DFT results

Task: estimate the ωB97X-D3(BJ) result for gaseous Cr(PF3)⁻ (sextet, anion of: (trifluorophosphine)chromium).
Answer: distance between Cr and P 2.753 angstrom